formula & space group & system & functional & remark & formation enthalpy [eV] \\
\hline
NbMo$_{11}$Al$_{4}$ & Amm2 & $\mathrm{Nb_{Mo}}^{0}$ (site 1 of 6), 32-atom supercell, elemental reference states & DFT (r2SCAN) & - & -0.06 \\
Ta4Nb2TiC7 & Cm & neutral Nb vacancy (site 1 of 2), 42-atom cell, from the pure elements & DFT-PBEsol & doubtful & 4.40 \\
Sn$_{2}$WMo$_{2}$S$_{10}$ & P1 & $\mathrm{V_{S}}^{0}$ (site 3 of 6), 30-atom supercell, elemental reference states & hybrid DFT (HSE06) & doubtful: it includes the strain energy of another functional's geometry & 0.98 \\
Zr$_{2}$TiSe$_{6}$ & - & $\mathrm{Se_{Ti}}^{0}$ in a sheet, 36-atom supercell, elemental reference states & DFT (r2SCAN) & - & 4.78 \\
CdHg$_{2}$S$_{3}$ & Cm & $\mathrm{Hg_{Cd}}^{0}$, 30-atom supercell, elemental reference states & hybrid DFT (HSE06) & doubtful: it includes the strain energy of another functional's geometry & 1.10 \\
Nb$_{3}$Cr & Fm$\bar{3}$m & $\mathrm{Nb_{Cr}}^{0}$, 32-atom supercell, Nb-rich conditions & hybrid DFT (HSE06) & doubtful: it includes the strain energy of another functional's geometry & -0.05 \\
Sc$_{5}$PdNi$_{4}$ & P4/mmm & $\mathrm{V_{Ni}}^{0}$ (site 2 of 2), 40-atom supercell, elemental reference states & PET-OMat-S (machine-learned potential) & - & 1.37 \\
Pd$_{3}$NiSe$_{4}$ & P4$_{2}$/m & $\mathrm{Ni_{i}}^{0}$, 32-atom supercell, elemental reference states & rVV10 & doubtful: it includes the strain energy of another functional's geometry & 1.38 \\
Ta$_{6}$WC$_{7}$ & C2/m & $\mathrm{V_{C}}^{0}$ (site 3 of 4), 56-atom supercell, elemental reference states & MACE-MPA-0 (machine-learned potential) & - & -0.21 \\
Cd2HgSeTe2 & Cm & neutral Te vacancy (next to 2 Cd and 2 Hg), 36-atom cell, from the pure elements & DFT (r2SCAN) & - & 1.91 \\
TaNb$_{3}$W$_{2}$C$_{3}$ & P3m1 & $\mathrm{V_{Nb}}^{0}$ (site 3 of 3), 36-atom supercell, elemental reference states & PET-OMat-S (machine-learned potential) & - & 3.67 \\
Ge$_{2}$Si & P$\bar{3}$m1 & $\mathrm{Li_{i}}^{0}$, 24-atom supercell, Ge-rich conditions & hybrid DFT (HSE06) & doubtful: it includes the strain energy of another functional's geometry & 0.58 \\
Ga$_{2}$AlP$_{3}$ & Cc & $\mathrm{V_{Al}}^{0}$, 48-atom supercell, elemental reference states & WC & doubtful: it includes the strain energy of another functional's geometry & 4.81 \\
TiPtS$_{4}$ & P$\bar{3}$m1 & $\mathrm{Ti_{Pt}}^{0}$, 24-atom supercell, elemental reference states & MACE-MPA-0 (machine-learned potential) & doubtful: it includes the strain energy of another functional's geometry & -2.04 \\
Ca$_{2}$Rh$_{3}$CuSb$_{4}$ & P$\bar{4}$m2 & $\mathrm{V_{Sb}}^{0}$ (site 2 of 3), 30-atom supercell, elemental reference states & hybrid DFT (HSE06) & doubtful: it includes the strain energy of another functional's geometry & 1.96 \\
Y2Sc2GaN5 & R3m & neutral Sc vacancy (site 2 of 2), 30-atom cell, from the pure elements & r2SCAN+D3(BJ) & - & 10.60 \\
Ti5Rh3 & Im-3m & neutral Rh vacancy, 32-atom cell, Rh-rich & OFR2 & doubtful: it includes the strain energy of another functional's geometry & 2.80 \\
Ta4CN & C2/m & neutral N-on-C antisite, 36-atom cell, from the pure elements & hybrid DFT (HSE06) & doubtful: it includes the strain energy of another functional's geometry & -0.27 \\
Ta$_{5}$Ni$_{4}$P$_{4}$ & P$\bar{1}$ & $\mathrm{V_{P}}^{0}$, 26-atom supercell, elemental reference states & SevenNet-0 (machine-learned potential) & - & 2.66 \\
Ca$_{2}$AgAl$_{7}$ & P4mm & $\mathrm{V_{Al}}^{0}$ (site 4 of 5), 40-atom supercell, elemental reference states & hybrid DFT (HSE06) & doubtful: it includes the strain energy of another functional's geometry & 1.52 \\
Cu2GeSeTe2 & Cmc21 & neutral Te vacancy, 36-atom cell, from the pure elements & DFT (r2SCAN) & - & 1.32 \\
NbAu$_{2}$Zn$_{3}$ & P4/mmm & $\mathrm{V_{Nb}}^{0}$, 24-atom supercell, elemental reference states & hybrid DFT (HSE06) & doubtful: it includes the strain energy of another functional's geometry & 2.02 \\
Ti$_{2}$VSi$_{3}$ & Amm2 & $\mathrm{Si_{Ti}}^{0}$ (site 1 of 2), 36-atom supercell, elemental reference states & DFT (r2SCAN) & - & 0.95 \\
Pt$_{5}$InBi & P4/mmm & $\mathrm{V_{Pt}}^{0}$ (10-fold site), 28-atom supercell, elemental reference states & hybrid DFT (HSE06) & doubtful: it includes the strain energy of another functional's geometry & 0.98 \\